Computed values

1. CuNiPtHf (F4̄3m): PET-OMat-S (machine-learned potential) (remark: doubtful: the cell is unstable against strain in DFT) elastic constant C11 135.1 GPa, elastic constant C12 189.9 GPa, elastic constant C44 63.25 GPa
2. MgPtZnIn (F-43m): PET-OMAD-S (machine-learned potential) (remark: doubtful: the cell is unstable against strain in DFT) elastic constant C11 89.62 GPa, elastic constant C12 103.7 GPa, elastic constant C44 52.08 GPa